Simulation summary

Formula & Symmetry & System & Theory & Remark & Result & experimental value \\
\hline
La$_2$O$_4$Pt & #139 & on the lattice of La2NiO4 & PBEsol & - & mean nearest-neighbour (NN) spacing 2.016 Å; average distance from the Pt site to its 4 nearest neighbors 1.877 Å & - \\
GaLa$_2$O$_6$Ru & #123 & - & MACE-MPA-0 (machine-learned potential) & - & lowest optical-branch frequency at the BZ center (negative for an imaginary mode) -68.48 cm^-1 & - \\
GeSSe & #9 & -2% uniaxial strain along [001] & PBE & - & volume per atom 27 Å³/atom & - \\
cubic BaCl$_2$ & #225 & +0.5% uniaxial strain along [001] & WC & doubtful & m$_e$* 0.94 m_e & - \\
ordered Cd$_{1.5}$Mg$_{0.5}$SnO$_3$ & #99 & - & rVV10 & - & E$_{form}$ -1.2 eV/atom & - \\
InIrLi$_2$ & #216 & at 5 GPa & r2SCAN+SOC & - & electronic density of states near the Fermi level (within about 0.2 eV) 0.308 states/eV per atom; Fermi velocity averaged over the Fermi surface 7.733 10⁵ m/s & - \\
AlTi & #187 & - & rSCAN & - & electronic density of states near the Fermi level (within about 0.2 eV) 1.167 states/eV per atom; Fermi velocity averaged over the Fermi surface 3.105 10⁵ m/s & - \\
PtW & #123 & -1.5% uniaxial strain along [110] & optB88-vdW & without LO-TO splitting & top zone-centre optical mode 161 cm^-1 & - \\
S$_2$SeZn$_3$ & #156 & +4.5% biaxial strain in the (0001) plane & optB88-vdW & - & m$_e$* 0.13 m_e & - \\
Cd2Mn2PAs & P4mm & - & PBEsol & - & E$_{form}$ -0.1 eV/atom & - \\
BaCl$_2$Na$_4$S$_2$ & #123 & - & PET-MAD-S 1.6 (machine-learned potential) & - & Voigt–Reuss–Hill shear modulus 8.99 GPa; Young's modulus (Voigt–Reuss–Hill average) 23.86 GPa; elastic stiffness c11 38.19 GPa; elastic stiffness c12 16.56 GPa; elastic stiffness c13 15.17 GPa; elastic stiffness c33 36.51 GPa & - \\
InKOSe & #25 & -1.2% uniaxial strain along [100] & LAK & - & electronic density of states near the Fermi level (within about 0.2 eV) 0.080 states/eV per atom & - \\
PrPtSn & P-62m & - & PBE & - & net magnetization 0.7 μ_B/atom & - \\
HgMg$_2$SeTe$_2$ & #119 & - & PBE & - & elastic stiffness c13 31.65 GPa; elastic stiffness c33 42.88 GPa; elastic stiffness c44 19.34 GPa; ν$_{VRH}$ 0.336; polycrystalline longitudinal sound velocity 3.340 km/s; transverse wave speed c$_T$ in a polycrystalline solid 1.659 km/s & - \\
HfW2N3 & P2/m & at 2.5 GPa & r2SCAN & - & electronic density of states near the Fermi level (within about 0.4 eV) 0.512 states/eV per atom & - \\
Al$_5$GaN$_6$ & #146 & - & HSE06 & - & computed energy gap 5.1 eV & - \\
SSe$_3$TaW & #156 & -4.5% uniaxial strain along [11-20] & PBE+D3(BJ) & - & strain averaged over the two transverse directions 0.873 % & - \\
AlBSb$_2$ & #160 & - & PET-OMat-S (machine-learned potential) & - & compression modulus 62 GPa & - \\
TiZr2TaSi4 & Pmmm & - & r2SCAN & - & electronic density of states near the Fermi level (within about 0.2 eV) 0.455 states/eV per atom & - \\
Li$_2$O$_7$PbTa$_2$ & #139 & - & PBEsol & - & volume per atom 12 Å³/atom & - \\
C & - & two-dimensional crystal, +4.8% uniaxial strain in its plane, at right angles to a shortest lattice vector & PBEsol & without LO-TO splitting & top zone-centre optical mode 1514 cm^-1 & - \\
BiSbTe$_3$ & - & two-dimensional crystal & PET-MAD-S 1.6 (machine-learned potential) & without LO-TO splitting & top zone-centre optical mode 176 cm^-1 & - \\
PtS$_4$Zr & #10 & - & r2SCAN+D3(BJ) & - & computed energy gap 0.9 eV & - \\
Cu$_2$NiZn & #123 & - & LDA & - & lowest optical-branch frequency at the BZ center (negative for an imaginary mode) 186.1 cm^-1 & - \\
AsGePZn & #24 & +1% uniaxial strain along [010] & PBE & - & computed smallest valence-to-conduction band gap at the same k-point 0.513 eV & - \\
GaSb & #186 & on the lattice of InSb & r2SCAN+D3(BJ) & - & Voigt–Reuss–Hill shear modulus 25.70 GPa; Young's modulus (Voigt–Reuss–Hill average) 52.55 GPa; elastic stiffness c11 55.62 GPa; elastic stiffness c12 3.19 GPa; elastic stiffness c13 -2.43 GPa; elastic stiffness c33 57.18 GPa & unstrained GaSb (phase not stated): shear modulus = 34.2 GPa (isotropic average); unstrained GaSb (sphalerite, F-43m): Young's modulus = 76 GPa \\
Al$_2$BiLuO$_6$ & #123 & - & LDA & - & compression modulus 225 GPa & - \\
ordered W$_{0.75}$Mo$_{0.25}$Se$_2$ & #25 & -0.75% biaxial strain in the (010) plane & PBE+D3(BJ) & - & volume per atom 20 Å³/atom & - \\
GeSi$_3$TaW & #99 & - & SevenNet-l3i5 (machine-learned potential) & - & Voigt–Reuss–Hill shear modulus 85.52 GPa; Young's modulus (Voigt–Reuss–Hill average) 224.5 GPa; elastic stiffness c11 264.1 GPa; elastic stiffness c12 194.9 GPa; elastic stiffness c13 119.3 GPa; elastic stiffness c33 407.1 GPa & - \\
ordered HgS$_{0.4}$Se$_{0.4}$Te$_{0.2}$ & #160 & - & PET-OMat-S+D3(BJ) (machine-learned potential) & - & lowest optical-branch frequency at the BZ center (negative for an imaginary mode) 14.65 cm^-1 & - \\
Cl$_4$Li$_2$Mn & #65 & - & PBEsol & - & largest atomic spin magnetic moment 4.302 Bohr magnetons & - \\
Ni$_3$Pt$_2$ & #139 & - & LDA & - & net magnetization 0.5 μ_B/atom & - \\